Computed values

- LaIrIn3 (I4mm, tetragonal): PBEsol formation energy per atom -0.4 eV/atom
- AgN2Te (P-1): optB88-vdW volume per atom 27 A^3/atom
- titanium monoaluminide (P21/m, monoclinic): HSEsol density of states N(E) averaged over approximately EF ± 0.2 eV 0.572 states/eV per atom
- TlHfS2Cl (P21/m, monoclinic), +3% [010] uniaxial strain: HISS calculated smallest valence-to-conduction band gap at the same k-point 2.624 eV
- SnSi3 (Cm): rev-vdW-DF2 (remark: doubtful: it includes the strain energy of another functional's geometry) formation energy per atom 0.1 eV/atom
- LaInSe2 (Amm2): LDA formation energy per atom -1.4 eV/atom
- TaVIr2O8 (Immm), -1% biaxial strain in the (001) plane: PET-OMat-S (machine-learned potential) strain energy Es 4.113 meV/atom, half-trace of the in-plane stress tensor (compression negative) -5.941 GPa
- Hf4PbGeAs6 (I-42m): HSE06 formation energy per atom -0.7 eV/atom
- In2C (P63/mmc): PET-MAD-S 1.6 (machine-learned potential) lowest Γ-point phonon frequency excluding acoustic modes (imaginary reported as negative) 35.76 cm⁻¹
- h-boron nitride (P63/mmc, hexagonal), at 8 gigapascals: rev-vdW-DF2 lowest Γ-point phonon frequency excluding acoustic modes (imaginary reported as negative) 88.48 cm⁻¹, κl,avg (300 K) 351.4 W/m-K, lattice contribution to the thermal conductivity normal to the c axis at 300 K 508.9 W/m-K, lattice thermal conductivity in the c direction at 300 K 36.43 W/m-K, κl,avg (300 K, no isotope scattering) 408.4 W/m-K [experiment: BN (hexagonal (α-BN), P63/mmc) at ambient pressure: thermal conductivity = 2.9 W/(m K) (along c); BN (hexagonal, P63/mmc) at ambient pressure: thermal conductivity = 57 W/(m K) (ceramic, 298 K), thermal conductivity = 400 W/(m K) (in the basal plane)]
- NaScCuAgCl6 (R3): HSE06 calculated electronic band gap 3.7 eV
- AgTaCl6 (R-3, rhombohedral), at 1 gigapascals: HISS calculated smallest valence-to-conduction band gap at the same k-point 3.778 eV